First-principles data

Na$_{6}$Sr$_{4}$CaCdIn$_{6}$O$_{18}$ in C2, no. 5; r²SCAN; magnetization M 0.00 Bohr magnetons per atom
Nb$_{5}$V$_{7}$O$_{30}$ in Pm, no. 6, (100) surface; band alignment in G0W0 (on r2SCAN's bands) (remark: a learned potential puts a cut that couldn't be used 0.18 J/m² lower); ionization energy (G0W0) 9.84 eV; E$_{vac}$ − E$_{CBM}$ (G0W0, most stable face) 6.73 eV
rocksalt SrTe; r²SCAN; magnetization M 0.00 Bohr magnetons per atom
Ti2Re3Al in P63/mmc; r²SCAN; modulus of rigidity (G) 101 GPa; Young modulus 265 GPa
La$_{4}$CrHfRu$_{2}$O$_{12}$ in P2$_{1}$/c, no. 14; r²SCAN (remark: the magnetic order is undecided); magnetization M 0.00 Bohr magnetons per atom
Ba2FeS4 in P21/m; r2SCAN+rVV10; volume 25.4 Å³ per atom
GaSnSbO$_{6}$ in P4$_{2}$nm, no. 102; HSE; calculated energy gap 3.03 eV
VMo2B4 in Immm; r²SCAN; formation energy -0.61 eV per atom
YSiO in R-3m, no. 166; GGA-PBEsol; modulus of rigidity (G) 60 GPa; Young modulus 152 GPa
KZnH3 in C2/c; r²SCAN; formation energy -0.23 eV per atom
Y$_{4}$Ag$_{3}$F$_{18}$ in I-43m, no. 217; r²SCAN; volume 12.1 Å³ per atom
Ta$_{35}$WN$_{18}$ in P1, no. 1, (001) surface; r²SCAN; surface formation energy 2.89 J/m²
Ba$_{2}$(AsO$_{4}$)Cl in Pbcm, no. 57; r²SCAN; modulus of rigidity (G) 25 GPa; Young modulus 63 GPa
HfTaCuGeSi2S in P4/nmm; r²SCAN; magnetization M 0.00 Bohr magnetons per atom
ZnAl$_{2}$SiN$_{4}$ in I-42m, no. 121; HSE; B (HSE06) 215 GPa; G$_{HSE06}$ 129 GPa; modulus of elasticity (HSE06) 323 GPa
SrCa$_{2}$Al$_{2}$N$_{4}$ in Pnna, no. 52; DD-r2SCANH with spin-orbit coupling; difference between the lowest direct and fundamental band gaps (E$_{dir}$ − E$_{g}$) in DD-r2SCANH 0.00 eV
ZnH$_{4}$As$_{2}$O$_{8}$ in Fdd2, no. 43; r²SCAN; volume 12.3 Å³ per atom
Ba$_{2}$Pd$_{2}$Zn in Immm, no. 71; r²SCAN; compression modulus 39 GPa
RbCdAs in P6$_{3}$/mmc, no. 194, neutral vacant Cd site; r2SCAN+rVV10; vacancy-induced change in total magnetic moment 0.00 μ_B
ZrMnNi4 in F-43m, (111) surface; RPBE (remark: on the Mn side of (111), next to Mn, Ni and Zr); activation barrier E$_{a}$ for dissociating gaseous N$_{2}$ on the surface, calculated with the RPBE functional 0.84 eV; RPBE activation energy for N$_{2}$* dissociation 1.26 eV; transition-state energy E$_{TS}$ for dissociative adsorption of N$_{2}$ with the RPBE functional 0.84 eV; RPBE dissociative adsorption energy of N$_{2}$ (adjacent fragments) -1.08 eV
Sc$_{3}$SiB$_{5}$ in Imma, no. 74; r²SCAN; volume 11.0 Å³ per atom
Ni$_{21}$InB$_{20}$ in Pm-3m, no. 221; r²SCAN; magnetization M 0.00 Bohr magnetons per atom
Ge$_{2}$SiO$_{6}$ in P4$_{2}$/mnm, no. 136, (110) surface; r²SCAN; ionization potential 8.25 eV
Sr2Sb2O7 in Fd-3m, (211) surface; r²SCAN; surface formation energy 1.46 J/m²